Simulation summary

| Formula | Symmetry | Theory | Remark | Result |
|---|---|---|---|---|
| Ti2VCu | P4/mmm, #123 | r2SCAN | - | volume dependence of the magnetic moment, ∂ln m/∂ln V 1.62; B 126 GPa |
| diamminenickel(II) chloride | C2/m, #12 | r²SCAN+U+rVV10 shifted to the HSE06 gap | - | refractive index at 589 nm for light polarized at 8° to a 1.70; refractive index for 589 nm light polarised parallel to the b-axis 1.77; RI at 589 nm (close to the ab-plane normal) 1.79 |
| KNaS2O7 | P-1 | r2SCAN | - | electron DOS mass mde 0.59 m₀; conduction-band effective DOS at 300 K 1.1e+19 cm^-3; energy separation between the two lowest conduction bands 1.14 eV; effective mass of holes 20 m₀; DOS effective mass m*_DOS (holes) 14 m₀; effective density of states for holes at T = 300 K 1.3e+21 cm^-3 |
| TbNiAl | P-62m, #189 | r2SCAN | metallic, and in good metals electrons carry most of the heat | electron thermal conductivity ke at 300 K (WF law) 16 W/mK; B/G ratio 2.48; longitudinal sound velocity vL 4.47 km/s; transverse elastic wave velocity vt 2.29 km/s; mean sound speed 2.57 km/s; ΘD 292 K; minimum lattice thermal conductivity κ_min 0.73 W/mK |
| MgPdAgAu | F-43m | r2SCAN | - | Pd 4d partial density of states at the Fermi level per eV per Pd atom 0.20; Ag 4d partial density of states at the Fermi level per eV per Ag atom 0.049; Au 5d partial density of states at the Fermi level per eV per Au atom 0.059 |
| Ca2BiRhO6 | P21/c, #14 | r2SCAN | - | valence-band separation Ev1 − Ev2 0.00 eV |
| Pd5In2 | Pnma, #62 | r2SCAN | - | heat of formation -0.53 eV atom⁻¹ |
| MnHPO3 | P21/c, #14 | r²SCAN+U shifted to the HSE06 gap | - | photon energy at which the direct absorption coefficient reaches 1 μm⁻¹ 5.84 eV; calculated offset of the absorption onset above the band gap 0.13 eV; photon energy at which the direct absorption coefficient reaches 10 μm⁻¹ 7.27 eV; optical absorption coefficient for vertical transitions at a wavelength of 589 nm 0.00 per μm; ideal solar cell efficiency for a 0.5 μm thick absorber with direct absorption only 0.0 % |
| Ba2SnAs2 | P21/c, #14 | r²SCAN+rVV10 | - | modulus of rigidity (G) 21.5 GPa; Young's modulus 53.9 GPa; Poisson ratio (ν) 0.25; mass density 5.44 g/cm³; B 36.4 GPa; universal anisotropy factor AU 1.2 |
| HfTi2Ru | P4/mmm | r2SCAN | - | DOS(EF) (with SOC) 0.96 per eV per atom; cohesive energy with SOC 5.72 eV atom⁻¹ |
| ZnGa5Al6 | C2/m, #12 | r2SCAN | - | density of electronic states at εF 0.36 per eV per atom |
| Ni8IrPt2 | P-1, #2 | r2SCAN | - | heat of formation -0.05 eV atom⁻¹ |
| YAg2Zn2 | I4/mmm | r2SCAN | - | heat of formation -0.25 eV atom⁻¹ |
| BaSc2(SeO3)4 | P-1 | r²SCAN shifted to the HSE06 gap | - | photon energy at which the direct absorption coefficient reaches 1 μm⁻¹ 5.69 eV; calculated offset of the absorption onset above the band gap 0.05 eV; photon energy at which the direct absorption coefficient reaches 10 μm⁻¹ 5.92 eV; optical absorption coefficient for vertical transitions at a wavelength of 589 nm 0.00 per μm; ideal solar cell efficiency for a 0.5 μm thick absorber with direct absorption only 0.0 % |
| ZnGa2Al | P4/mmm | r2SCAN | - | R at λ = 450 nm 92 %; R at λ = 550 nm 92 %; R at λ = 633 nm 90 %; R at λ = 650 nm 90 % |
| Na2LiMnAs2 | Ibam, #72 | r2SCAN | - | net spin moment 0.67 μB per atom |